Q: What does PBEsol ΔSCF on r2SCAN+rVV10 geometries give for a surface Ta atom (bonded to 5 N, and to O of the adsorbate; 0.3 Å below the adsorbate-free surface's top heavy atom) beside reacted MoOCl4 (split into Cl4Mo (on N and Ta) and O (on Ta)) on TaN(100) (cubic, clean, distorted) (surface concentration Γ = 0.65 nm⁻²) (remark: its lab check passed, but had no case like this; the thin slab distorts; the surface is metastable, as it has a lower form; the slab is probably too thin, so it may be 0.4 eV off; its calibration, in a metal, may not carry over; other products may be lower)?
A: The core-level Ta 4f7/2 binding energy (from the Fermi level, calibrated to one measured line) is 24.53 eV.

Q: What does PBEsol on rescaled r2SCAN geometries give for an unsupported (110) film with a thickness of 1.06 nm, made of cubic purple plague (AuAl2) (Fm-3m) (number of atomic layers N = 5)?
A: The density of states at the Fermi level is 0.403 states/(eV atom).

Q: What does r²SCAN give for substitutional Mo on Ru sites at the RuAl(110)/3C-SiC(111) interface (Si-terminated SiC) (substituting on the most open Ru site, one solute atom per 1.64 nm², matched at 13:20 surface cells, rotated by 16.1°, SiC strained by 0.8% and -1.3%) (remark: not checked against measurements; an idealized interface, with no sites tried inside the SiC; the host has moments that may be an artifact)?
A: The segregation energy from a substitutional site in bulk RuAl (negative if bound) is -0.37 eV.

Task: estimate the HSE06 on r2SCAN geometries result for an In atom (neighbours O at 2.12, 2.13, 2.17, 2.17, 2.19 and 2.61 Å; nearest metal Ga at 3.04 Å; 4.5 Å from the defect) at an O vacancy with one H 2.0 Å away (charge 0; as H on metal; the missing O was bonded to 1 In, 1 Ga and 1 Zn; the metals nearest to the vacant site are Ga at 1.7 Å, In at 2.3 Å, Zn at 2.6 Å, Zn at 2.9 Å and Ga at 3.4 Å) in amorphous In-Ga-Zn-O (In:Ga:Zn = 2:1:1) (remark: not checked against measurements; a learned potential made the glass; this method's Ga and In couplings were 30 to 70% too small in two measured radicals; the isotropic part lacks core polarization; this form is never the stable one in HSE06).
Answer: isotropic ¹¹⁵In hyperfine coupling 33.5 MHz, principal ¹¹⁵In hyperfine value (smallest in size) 32.6 MHz, principal ¹¹⁵In hyperfine value (middle in size) 32.7 MHz and principal ¹¹⁵In hyperfine value (largest in size) 35.1 MHz

Q: What does LDA give for BaTiO3 perovskite with 2 Er on Ti sites and 1 oxygen vacancy per 8 f.u. (lowest-energy configuration found, zero stress, space group P1, pseudocubic axes a ≤ b ≤ c, single-domain response at 0 K and constant strain) (remark: the same calculation in r2SCAN+rVV10 missed its lab check)?
A: The mean static permittivity is 29.7, the static permittivity along a is 29.9, the static permittivity along b is 29.7 and the static permittivity along c is 29.6.

Task: estimate the optB88-vdW on rev-vdW-DF2 geometries result for an ordered monolayer of the phosphonic acid C6H7O3P (R-PO(OH)2 → RPO3H* + ½ H2, R = phenyl) on pristine Ni(111) (4.81 molecules/nm², 2 per cell) (remark: not checked against measurements; noisy by about 0.05 eV).
Answer: work function of the uncoated surface 5.39 eV

Task: estimate the PBEsol result for Pd migration along the fcc Rh Σ11 (113)[1-10] symmetric tilt GB (remark: the same calculation in r2SCAN missed its lab check).
Answer: activation energy including any defect formation (along [1-10]) 2.66 eV, activation energy including any defect formation (along [33-2]) 3.64 eV, activation energy in the easiest direction minus the bulk's -1.28 eV and activation energy in the easiest direction minus the bulk's, plus the segregation energy -1.44 eV

Q: What does r²SCAN give for Pmc2₁ MgZnO2 with an Sb-for-Zn substitution level of 3.12% (6.6×10²⁰ cm⁻³) (ordered alloy, periodic array of neutral dopants, at the undoped r2SCAN lattice, a competing form, site symmetry m) (remark: not checked against measurements)?
A: The energy relative to the preferred form with site symmetry m is 0.00 eV, the mean nearest-neighbor distance of Sb is 2.139 Å, the shortest nearest-neighbor distance of Sb is 2.118 Å, the longest nearest-neighbor distance of Sb is 2.179 Å and the displacement of Sb from the lattice site is 0.09 Å.